Calculated properties

| Formula | Space group | Case | Functional | Remark | Surface formation energy [J/m^2] |
|---|---|---|---|---|---|
| orthorhombic ZnGeN2 | - | (100) facet, thickness t = 8.2 Å | DFT-PBE | doubtful: it includes the strain energy of another functional's geometry | 1.57 |
| Sn2AuNi | P-3m1 | (11-20) facet, thickness t = 4.2 Å | DFT-r2SCAN | doubtful: it includes the strain energy of another functional's geometry | 0.84 |